{"formula": "SnGe2Si5", "sg": "P3m1", "xc": "MS1", "ΔEf [eV per atom]": 0.10}
{"formula": "NaCuGa2O4", "sg": "P-6m2", "xc": "r2SCAN", "ΔEf [eV per atom]": -1.61}
{"formula": "Ge4TeSe3", "sg": "R3m", "xc": "r2SCAN", "remark": "doubtful: it includes the strain energy of another functional's geometry", "ΔEf [eV per atom]": -0.11}
{"formula": "Ba4Tl3InBi4", "sg": "Cm", "xc": "LDA", "remark": "doubtful: it includes the strain energy of another functional's geometry", "ΔEf [eV per atom]": -0.63}
{"formula": "Lu2ZnSb", "sg": "Amm2", "xc": "PBEsol", "ΔEf [eV per atom]": -0.64}
{"formula": "Sc2MoGa3", "sg": "R-3m", "xc": "PET-OMAD-S (machine-learned potential)", "ΔEf [eV per atom]": -0.50}
{"formula": "ZnPtSb", "sg": "F-43m", "xc": "mBEEF", "ΔEf [eV per atom]": -0.57}
{"formula": "PdCu2", "sg": "Fd-3m", "xc": "HSE06", "ΔEf [eV per atom]": -0.11}